Calculated properties

Q: What does PBE0-D3(BJ)//ωB97X-D3(BJ) give for the gas-phase dissociative electron attachment e⁻ + NHSiMe3 → (CH3)2SiNH + CH3⁻ (parent molecule: trimethylsilylaminyl radical) (remark: not checked against measurements)?
A: The 0 K thermochemical limit for the reaction is 1.95 eV.